Calculations on a nanosheet of Hf2Ti2S4TeSe3 with r²SCAN (remark: doubtful) yield an ionization potential of 5.6 eV.
With PW91, we obtain for a sheet of MgZnPI (+3% uniaxial strain in its plane, at right angles to a shortest lattice vector) (remark: doubtful) an ionization potential of 3.1 eV.